Simulation summary

At the BEEF-vdW on rescaled rev-vdW-DF2 geometries level, the Al-terminated NiAl(100) surface with one Al atom at 2.9 Å depth replaced by Ta (remark: the same calculation in rev-vdW-DF2 missed its lab check on pure metals; the clean slab may be magnetic) shows an E_f(Ta_Al) with respect to solid Ta and Al of 1.36 eV. At the PBEsol ΔSCF on r2SCAN+rVV10 geometries level, a Cl atom (in Cl3Nb; bonded to Nb) of reacted NbCl5 (split into Cl3Nb (on Co and Si) and 2 × Cl (on Si)) on bare CoSi2(111), ending in a Si-Co-Si trilayer (coverage 0.91 per nm²) (remark: its lab check passed, but had no case like this; other products may be lower) shows a Cl 2p3/2 core-level binding energy relative to E_F (calibrated against one experimental peak) of 197.77 eV. At the rev-vdW-DF2 level, gaseous Pb(C4H10NS)2 (C4H10NS has SMILES CN(C)CC[S-]) (from the crystal with space group P212121, 4 formula units per primitive cell, an ordered model of a disordered crystal) shows a permanent electric dipole moment (μ) of 2.37 D, a smallest harmonic vibrational wavenumber ν̃_min of 40 cm-1 and a d_avg(Pb–S) of 2.641 angstrom. According to RPBE//rev-vdW-DF2, the reaction N2O* → NO* + N* on Rh(111) precovered with 1.9 acac per nm² (1.57 nm² cell, acac: acetylacetonate) (remark: not checked against measurements) has a ΔE_rxn (species adsorbed separately) of -1.81 eV. According to PBEsol ΔSCF on r2SCAN+rVV10 geometries, a Cl atom (in Cl2HSi; bonded to Si) of reacted SiHCl3 (split into Cl2HSi (on Cu and O) and Cl (on Cu)) on bare Cu2O(111) (coverage 0.81 per nm²) (remark: its lab check passed, but had no case like this; another termination may be more stable; the surface is metastable, as it has a lower form; includes a rearrangement of the slab; other products may be lower; less sure, as electrons probably drifted into a level that the hole pulls down) has a binding energy E_b of the chlorine 2p3/2 level with respect to the vacuum level of the surface without adsorbates (calibrated to one measured line) of 205.55 eV. At the r2SCAN meta-GGA level, a Ga atom (bonded to 4 O; 3.34 Å from the defect) at an O vacancy (charge 0; the missing O was bonded to 3 Ga; nearest metals Ga at 1.4 Å, Ga at 2.2 Å, Ga at 2.8 Å, Zn at 3.3 Å and Ga at 3.3 Å) in amorphous Ga-Zn-O with Ga:Zn = 2:1 (remark: not checked against measurements; a learned potential made the glass; with the core hole its sign may differ) shows a Ga 1s binding energy shift without final-state effects, relative to the Ga average in the defect-free film of 0.31 eV and an initial-state Ga 1s core-level shift (CLS) from the same atom's binding energy in the pristine structure of 0.15 eV. At the rev-vdW-DF2 level, an ordered monolayer of the thiol C12H10S (R-SH → RS* + H*, R = biphenyl-4-yl, H* on a surface anion) on bare wurtzite ZnO(10-10) (3.98 molecules per nm², 2 per cell) (remark: not checked against measurements) shows an energy of reaction per attached molecule starting from the unfunctionalised substrate and the gas (negative if downhill) of -2.53 eV and a grafting energy per unit area from the vapour onto the ungrafted surface (negative = favourable) of -10.1 eV/nm². At the PW6B95-D3(BJ)//ωB97X-D3(BJ) level, the protolysis of CpIn by HCl in the gas phase, giving InCl and cyclopentadiene (remark: the same calculation in ωB97M-V missed its lab check on activation energies) shows an activation enthalpy at 298 K relative to the separated reactants on the singlet surface of 36.9 kJ mol⁻¹. At the HSE06 ΔSCF on r2SCAN geometries level, an O atom (neighbours Zn at 1.91 Å (which has 4 O), Zn at 1.99 Å (4 O), In at 2.09 Å (5 O), Zn at 2.13 Å (6 O); 3.18 Å from the defect) at an O vacancy holding one H (charge +1; as H on metal; the missing O was bonded to 1 In and 3 Zn; nearest metals Zn at 2.0 Å, In at 2.2 Å, Zn at 2.3 Å, In at 3.0 Å and Zn at 3.1 Å) in amorphous In-Zn-O with In:Zn = 1:1 (remark: not checked against measurements; a learned potential made the glass; includes a lasting rearrangement of the glass; without the cell's charged background, about 0.2 eV higher per unit of positive charge) shows an oxygen 1s core-level binding energy minus its mean value in the film without defects of 0.08 eV. At the HSE06 on r2SCAN geometries level, a hydroxyl's O at interstitial H (charge +1) in amorphous InGaZnO_x (In/Ga/Zn molar ratio 10/1/1) (remark: such values missed their lab check; a learned potential made the glass; some sites aren't minima in HSE06; some sites include a lasting rearrangement of the glass) shows an average of abs(C_Q) for oxygen-17 over the 13 sites where it is bound to 3 In of 5.31 MHz. At the rev-vdW-DF2 level, the reaction Ru(cymene)(chd)* → Ru(chd)* + cymene* on Ru(10-15) (chd: 1,3-cyclohexadiene, cymene: p-cymene) (remark: this method missed its lab check; an adsorbate's ring lies on the surface, and has nearly left its metal; the barrier may be too low, as DFT didn't follow the whole path) shows a forward barrier E_a,fwd, referenced to the adsorbed reactant of 0.66 eV. According to HSE06 (partly with r2SCAN force constants) + T-matrix, manganese incorporated on the hafnium sublattice in monoclinic hafnium oxide in P21/c (net charge: -2, number of unpaired electrons: 5) (remark: not checked against measurements; the defect's scattering is probably a little low; a charged defect's resonance can depend on the cell's size; leaves out scattering by the defect's spin or reorientation; the host's anharmonic force constants fit less well than usual) has a lowest frequency of resonant phonon scattering, identified from phase shifts, sharp or broad of 4.3 THz. At the RPBE//r2SCAN+rVV10 level, diamond(111), with one H on each top C atom, after adsorbing 4.6 H per nm² (0.88 nm² cell) (remark: a rebuilt layer, which a real surface needn't reach; r2SCAN+rVV10 missed its lab check on level shifts) shows a vacuum level offset between the modified and unmodified surfaces (modified minus unmodified), referenced to the bulk-like region of the slab of 0.02 eV. At the G0W0@ωB97X-D3(BJ)//ωB97X-D3(BJ) level, gaseous Rh(SiH3) (name: (silyl)rhodium) (remark: not checked against measurements) shows a binding energy of occupied level 7 counted down from the HOMO, degenerate levels counted once of 10.8 eV, a binding energy of occupied level 8 counted down from the HOMO, degenerate levels counted once of 11.8 eV, a binding energy of occupied level 9 counted down from the HOMO, degenerate levels counted once of 11.9 eV and a binding energy of occupied level 10 counted down from the HOMO, degenerate levels counted once of 16.9 eV. At the HSE06 on r2SCAN geometries level, a Ga atom (bonded to 5 O; 2.94 Å from the defect) at interstitial H (charge -1; as a hydroxyl; nearest metals Zn at 2.4 Å, Zn at 2.4 Å, Zn at 2.4 Å, Zn at 2.7 Å and Ga at 2.9 Å) in amorphous Ga-Zn-O with Ga:Zn = 1:2 (remark: such values missed their lab check; a learned potential made the glass; it may ionize in a larger cell; metals trap two of the electrons, and in HSE06 such forms are almost never as stable as charge +1; includes a lasting rearrangement of the glass) shows a quadrupole interaction constant C_Q of the ⁷¹Ga nucleus of -20.3 MHz. At the PBE0-D3(BJ)/SMD//B3LYP-D4 level, the aqueous cleavage of the Si-B bond of SiF3-BH3⁻ (a cluster model of boron-doped silicon) by HF (3 extra explicit H2O, [etchant] = 1 M, associative pathway) (remark: this method missed its lab check) shows a Gibbs free energy of the reactant complex relative to the separated reactants at 25 °C of 29.4 kJ mol⁻¹, a G_rel of the 1st intermediate (adduct, T = 25 °C, referenced to separated reactants) of 80.1 kJ mol⁻¹, a Gibbs energy ΔG of transition state 2 (transfer of hydrogen) relative to the infinitely separated reactants at 25 °C of 120.1 kJ mol⁻¹, a relative free energy at 25 °C of the adduct formed as the second intermediate, with the sum of the isolated reactants set to zero of 0.8 kJ mol⁻¹, a TS3 free energy vs. free reactants (Si-B bond rupture, 25 °C) of 31.6 kJ mol⁻¹ and a ΔG(separated reactants → product complex) at 25 °C of -38.1 kJ mol⁻¹. According to r2SCAN+rVV10, the band of the bend of CH bonded to two C (mixed with the C-C stretch of CH bonded to two C; bend of CH bonded to two C and Ru; the highest in wavenumber of 6 such; one mode per cell) at the reacting site after the step RuCp2 → Ru(C5H5)* + C5H5* on bare Al(111) (1.1 nm² cell) (remark: the product may have lower forms) has a weight of the assigned motion in the band of 41 %. At the DFT (PBEsol) level, perovskite SrZrO3 with 2 Y for Zr and 1 O vacancy in 8 formula units (lowest arrangement found, stress-free, space group Pm, pseudocubic axes a ≤ b ≤ c) (remark: not checked against measurements; the cell is polar, so this may be a frozen ferroelectric's response; includes local shifts around the defects) shows an ionic polarization calculated from formal charges of 3.4 μC cm⁻². At the r2SCAN meta-GGA level, an O atom (bonded to 4 In; 3.59 Å from the defect) at interstitial H (charge -1; as H on metal; nearest metals Zn at 1.7 Å, In at 2.1 Å, In at 2.2 Å, In at 3.0 Å and In at 3.0 Å) in amorphous In-Zn-O with In:Zn = 2:1 (remark: such values missed their lab check; a learned potential made the glass; usually not the lowest form at this charge) shows a ¹⁷O quadrupole coupling constant (C_Q) of -2.81 MHz and a quadrupolar asymmetry parameter η_Q of 0.45. At the PBEsol ΔSCF on r2SCAN+rVV10 geometries level, a Hf atom (in a molecule with no bond to the surface; bonded to 4 N) of intact adsorbed Hf(NEtMe)4 on hydroxylated α-Al2O3(0001), with 15.3 bridging OH per nm² (coverage 0.73 per nm²) (remark: not checked against measurements; less sure for a transition metal in a compound) shows a ΔBE(Hf 4f7/2) vs. Hf bonded to 4 N in Hf(NEtMe)4(g) of -0.33 eV. At the transition-state theory with Eckart tunneling on ωB97M-V//ωB97X-D3(BJ) level, the bimolecular gas-phase abstraction step SiCl3 + MoOCl3 → SiCl4 + MoOCl2 (remark: not checked against measurements; overstated, as the saddle lies below the reactants) shows a log10 k at 100 °C (high-pressure limit, k in cm³ molecule⁻¹ s⁻¹) of -9.9, a log10 k at 200 °C (high-pressure limit, k in cm³ molecule⁻¹ s⁻¹) of -11.0, a log10 k at 300 °C (high-pressure limit, k in cm³ molecule⁻¹ s⁻¹) of -11.9 and a log10 k at 400 °C (high-pressure limit, k in cm³ molecule⁻¹ s⁻¹) of -12.5. According to DD-RSH-CAM, the manganese interstitial in hafnon (hafnium silicate) (remark: a lower state may be missing; less sure for a partly filled d or f shell; this method missed its lab check) has a trap level E_t − E_v (4+/3+) of 0.99 eV, a trap depth E_c − E_t (4+/3+) of 7.91 eV, a trap level E_t − E_v (3+/2+) of 2.45 eV, a trap depth E_c − E_t (3+/2+) of 6.45 eV, a trap level E_t − E_v (2+/+) of 6.13 eV and a trap depth E_c − E_t (2+/+) of 2.77 eV. According to DD-r2SCAN, Al on Ga's site next to interstitial N in wurtzite GaN in P63mc (in its lowest form at each charge) (remark: not checked against measurements) has a trap level E_t − E_v (+/0) of 2.18 eV, a pressure coefficient of the (+1/0) transition level relative to the valence band maximum of -13 meV/GPa and a pressure coefficient of the depth of the (+1/0) charge transition level below the conduction band edge of 51 meV/GPa. At the r2SCAN with a full core hole level, an O atom (neighbours Ga at 1.87 Å (which has 4 O), Zn at 2.02 Å (5 O), Zn at 2.04 Å (4 O)) in amorphous InGaZnO_x (In/Ga/Zn molar ratio 1/3/2) (pristine, quenched model 7, 1 eV broadening, energies calibrated against the measured ZnO peak) (remark: such values missed their lab check; a learned potential made the glass) shows a leading-edge position of the O K-edge XAS at σ_abs = 0.25 Mb of 531.98 eV, an O K-edge XAS intensity-weighted average energy (IWAE, 528–548 eV) of 538.69 eV, an energy position of peak 1 of 6 in the O K-edge X-ray absorption near-edge structure of 534.0 eV, an absorption peak position E_peak at the O K edge (peak 2 of 6) of 537.2 eV, a hν at O K-edge XAS peak 3 of 6 of 539.3 eV and an oxygen K-edge absorption peak energy (4th of 6 peaks) of 541.5 eV. At the r2SCAN+rVV10 level, the band of the antisymmetric N-C stretch of CH3 bonded to N (3 modes per cell) at the reacting site after the step S-H* + Hf(NMe2)4 → S-Hf(NMe2)3* + HNMe2 on Ge(100)-2×1 saturated with one SH and one H per dimer (SH groups aligned on one side of the row) (1.3 nm² per periodic cell) (remark: the product may have lower forms) shows an ω_harm (intensity-weighted mean) of 1180 cm-1. According to r2SCAN meta-GGA, an O atom (neighbours Ga at 1.80 Å (which has 3 O), Zn at 2.06 Å (4 O), Zn at 2.11 Å (4 O), Zn at 2.16 Å (4 O); 2.41 Å from the defect) at an O vacancy (charge +2; the missing O was bonded to 2 Ga and 1 Zn; nearest metals Ga at 1.9 Å, Zn at 2.2 Å, Zn at 3.3 Å, Zn at 3.5 Å and Zn at 3.5 Å) in amorphous Ga-Zn-O with Ga:Zn = 1:5 (remark: such values missed their lab check; a learned potential made the glass; includes a lasting rearrangement of the glass) has a ¹⁷O quadrupole coupling constant (C_Q) of 4.82 MHz and a quadrupolar asymmetry parameter η_Q of 0.56. At the harmonic transition-state theory on RPBE//rev-vdW-DF2 level, the reaction Si2H6* + F* → SiH3SiH2* + HF* on Si-terminated IrSi(011) (axes b < a < c) precovered with 5.1 F per nm² (1.57 nm² cell) (remark: a bond is so stretched that an adsorbate may be little more than its pieces; the barrier may be too high, as the path starts above the reactants' lowest state; the saddle has no imaginary mode on a rigid slab; DFT didn't follow the whole path) shows a common logarithm of the rate constant of the back reaction in s⁻¹ per site, at 300 °C and unit coverages of -6.1. At the r2SCAN+rVV10 level, a C atom (bonded to 2 H and 2 C; C-C 1.51 to 1.52 Å) of intact adsorbed BuNH2 on pristine W(110) (at a coverage of 0.88/nm²) shows a smallest bond length d(C–H) of 1.10 angstrom, a longest C-H bond distance of 1.11 angstrom and a height along the surface normal, measured from the adsorbate-free slab's topmost heavy atom of 3.3 angstrom. According to r2SCAN+rVV10, initially bare Ag(100), after adsorbing 6.0 O per nm² (1.33 nm² cell) has a mean atoms-in-molecules (AIM) charge by Bader partitioning for added O with Ag coordination number 5 of -1.01 e and a ⟨d(O–Ag)⟩ for added O bonded to 5 Ag of 2.192 angstrom. According to PBEsol ΔSCF on r2SCAN+rVV10 geometries, an N atom (in C4H12NSi; bonded to 2 C and Si, and to In of the surface) of the adsorbed product of the step O-H* + SiH2(NEt2)2 → O-SiH2(NEt2)* + HNEt2 on OH-terminated bixbyite In2O3(111) with a bridging OH density of 3.4 nm⁻² (at a coverage of 0.56/nm²) (remark: its lab check passed, but had no case like this; the product may have lower forms) has a binding energy E_b of the nitrogen 1s level with respect to the vacuum level of the surface without adsorbates (calibrated to one measured line) of 403.22 eV. According to RPBE//rev-vdW-DF2, the reaction Zr(C2H5)Br3* → Zr(C2H4)Br3* + H* on Al-terminated D023-ZrAl3(110) (remark: the barrier may be too low, as DFT didn't follow the whole path) has a forward barrier E_a,fwd, referenced to the adsorbed reactant of 0.64 eV. According to DFT (PBEsol), the band of the O-H stretch of hydrogen-bonded OH bonded to Si (the lower in wavenumber of 2 such; one mode per cell) at the reacting site before the step O-H* + (O)2Hf(C5H5)(NMe2)* → (O)3Hf(C5H5)* + HNMe2 (earlier: HfCp(NMe2)3 binds at O-H and loses NMe2 as HNMe2, then the grafted group loses NMe2 as HNMe2 to another O-H) on amorphous SiO2 with 4.1 OH per nm² (1.5 nm² cell) (remark: one small patch, and a learned potential made the glass) has an average bond length for the stretching mode of 1.003 angstrom.